First-principles data

| Compound | Space group | Theory | Remark | Energy of formation [eV/atom] |
|---|---|---|---|---|
| TiTaMo₂ | No. 63 | SevenNet-0 (machine-learned potential) | - | -0.3 |
| Sc2Cu4AlGa5 | Cmmm | r2SCAN+SOC | - | -0.3 |
| Mg₂MnCl₆ | No. 12 | rVV10 | - | -1.8 |
| V3SiC | Cmcm | LDA | doubtful: it includes the strain energy of another functional's geometry | -0.6 |
| LaAg₄ | No. 63 | PET-OMat-S (machine-learned potential) | - | -0.1 |
| Hf2Ni4ZnAl | P-3m1 | GAM | doubtful: it includes the strain energy of another functional's geometry | -0.3 |
| LaTaN₂O | No. 57 | SevenNet-l3i5 (machine-learned potential) | - | -2.0 |
| PdPt₃O₂Cl₄ | No. 12 | HSE06 | - | -0.5 |